Y2NiZn (Fm-3m) / DFT-PBEsol / average DOS within approximately ±0.4 eV of the Fermi level: 0.708 states/eV per atom
CoPt3 (Pmmm), (110) surface, 6.6 Å film / vdW-DF / average DOS within approximately ±0.2 eV of the Fermi level: 1.424 states/eV per atom / largest atomic spin magnetic moment: 2.064 Bohr magnetons
ordered YGa0.75Al0.25 (No. 25), Al_Y× (next to 2 Al and 5 Ga), simulation box of 32 atoms / r2SCAN+SOC / average DOS within approximately ±0.4 eV of the Fermi level: 0.661 states/eV per atom
Sc3Cu2Ga9 (No. 71), Cu_i×, simulation box of 42 atoms / DFT-r2SCAN / average DOS within approximately ±0.4 eV of the Fermi level: 0.309 states/eV per atom
Hf2CrIn (No. 123), (110) face, 4.6 Å thick film / PET-OMat-S (machine-learned potential) / γ_surf: 1.57 J/m²
SrCuMnGe2 (No. 119), (100) face, 4.2 Å thick film / PET-OMat-S (machine-learned potential) / γ_surf: 0.92 J/m²
BaPb2SrO4 (No. 65) / DFT-PBEsol / G_VRH: 43.95 GPa / Young's modulus (Voigt–Reuss–Hill average): 113.8 GPa / ω_max(Γ) of the simulation cell: 403.6 cm-1 / VRH Poisson's ratio: 0.295 / vL (polycrystal): 4.310 km s⁻¹ / speed of sound (shear waves, polycrystal): 2.324 km s⁻¹
A15 V3Al / DFT-PBEsol / average DOS within approximately ±0.4 eV of the Fermi level: 1.487 states/eV per atom
KNaSmTaO5 (P4/nmm), Ag substituting for Na, 1 in 4 / DFT-r2SCAN / total spin moment per cell: 20 Bohr magnetons / largest atomic spin magnetic moment: 4.859 Bohr magnetons
PdCoO2 delafossite / optB88-vdW / average DOS within approximately ±0.4 eV of the Fermi level: 0.257 states/eV per atom
B4P3As (No. 121) / DFT-HSE06 (remark: doubtful) / electron band mass: 0.29 m_0
Ca3NiAl3Si2 (P-62m), (10-10) surface, 11.8 Å film / DFT-PBEsol / average DOS within approximately ±0.2 eV of the Fermi level: 0.603 states/eV per atom